LaPt₂Sb₂ [P4/nmm] by r²SCAN => cell volume per atom 23 Å³ per atom
EuH2SiO4 [I-42d] by r²SCAN shifted to the HSE06 gap => refractive index at 589 nm (E ⊥ c) 1.75, n_c(589 nm) 1.71
AlHf₂Pd₄Zn [P3̄m1] by r²SCAN => interband part of Im ε(ω) at a photon energy of 0.5 eV 61, interband part of Im ε(ω) at a photon energy of 0.75 eV 39, interband part of Im ε(ω) at a photon energy of 1 eV 26, interband part of Im ε(ω) at a photon energy of 1.25 eV 15, interband part of Im ε(ω) at a photon energy of 1.5 eV 13, interband part of Im ε(ω) at a photon energy of 2 eV 6.8
CoMnO₇P₂ [P1] by r²SCAN+U => valence-band separation E_v1 − E_v2 within the VBM spin channel 0.52 eV
B₄Fe₅La₂ [Fmmm] by r²SCAN => minimum iron–boron bond distance d_min 2.02 Å, minimum lanthanum–boron bond distance d_min 2.89 Å
BaRuSi [Cmcm] by r²SCAN+rVV10 => mean atoms-in-molecules (AIM) basin volume for Ba 39.5 Å3, mean atoms-in-molecules (AIM) basin volume for Ru 20.5 Å3, mean atoms-in-molecules (AIM) basin volume for Si 27.1 Å3
HgPbYb [P6₃/mmc] by r²SCAN => R at λ = 450 nm 62 %, R at λ = 550 nm 62 %, R at λ = 633 nm 63 %, R at λ = 650 nm 64 %
AuBiSb [P2₁3] by r²SCAN+rVV10 => small-sphere absorption in water over the 400–700 nm range 10 μm²/μm³, small-sphere absorption in water over the 700–1350 nm range 3.4 μm²/μm³
Ge4SeS3 [P-1] by GW (G₀W₀@r²SCAN) => theoretical band gap 1.8 eV
HNO₃ [P2₁/c] by r²SCAN+rVV10 => ⟨q_Bader⟩(N) 0.91 e, ⟨q_Bader⟩(H) 0.66 e, ⟨q_Bader⟩(O) -0.52 e
InPd₃ [Pm3̄m] by r²SCAN => minimum palladium–indium bond distance d_min 2.83 Å, nearest-neighbour spacing d(Pd–Pd) 2.83 Å
Sb2S3 [R-3m] by r²SCAN+rVV10 shifted to the HSE06 gap => theoretical blueshift of the absorption onset from the bandgap 0.38 eV, energy at which direct absorption first reaches 10 per micrometre 1.69 eV, coefficient of direct absorption for 589 nm light 31 per μm, ideal solar cell efficiency η (thickness L = 0.5 μm, direct absorption) 20.4 %